First-principles data

C-polar (111) surface of zinc-blende SiC at +2.5% applied strain with CN at two-thirds of the sites and arsenic at the rest; VASP (PBE); E<sub>graft</sub> 0.218 eV per site; ionization energy I 9.56 eV; electron affinity 8.36 eV
Si(111) with mixed H/P/SH termination (1/3 ML each) under +0.5% strain; VASP (PBE); E<sub>graft</sub> -0.140 eV per site; ionization energy I 4.99 eV; electron affinity 4.45 eV
Si(111) terminated with 2/3 H and 1/3 As; DFT (PBEsol); E<sub>graft</sub> -0.155 eV per site
Si(111) with mixed H/I/SiH<sub>3</sub> termination (1/3 ML each) under +0.5% strain; VASP (PBE); E<sub>graft</sub> -0.219 eV per site; ionization energy I 4.83 eV; electron affinity 4.29 eV
⅓ CH3 + ⅓ H + ⅓ SH on Si(111) at +2% strain; our DFT code (LDA); E<sub>graft</sub> -0.0903 eV per site; electron affinity 4.24 eV
(111) diamond surface with 2/3 ML F and 1/3 ML H coverage at a strain of −1.7%; VASP (PBE); E<sub>graft</sub> 0.736 eV per site
equimolar mixed monolayer of CH<sub>3</sub>, Cl and SiH<sub>3</sub> on −2%-strained Si(111); our DFT code (LDA); E<sub>graft</sub> -0.235 eV per site
CN on the Si face of 3C-SiC(111); VASP (PBE); E<sub>graft</sub> 0.430 eV per site; ionization energy I 10.5 eV; electron affinity 9.19 eV